DFT results

formula, system, theory, remark, surface stress along the cell's 5.04 Å edge (positive if tensile) [N/m], surface stress perpendicular to the cell's 5.04 Å edge (positive if tensile) [N/m], magnitude of the shear surface stress along the cell's 5.04 Å edge [N/m]
"substrate-free HfO₂ film 3 cation layers thick, cut parallel to the (110) plane of the cubic Fm-3m crystal", "bare, held to its symmetry", r²SCAN+rVV10, not checked against measurements; keeps its phase only while its symmetry is held, -1.41, 7.18, 0.01
"freestanding Hf₀.₅Zr₀.₅O₂ membrane with (101) faces and 8 cation layers, derived from the polar oIII polymorph (Pca2_1)", "polar axis c, Hf and Zr in alternate planes, with 1 × (Cl⁻ added on the positive face and H⁺ added on the negative face) per 37 Å² cell", r²SCAN+rVV10, not checked against measurements, 0.55, 3.43, 1.08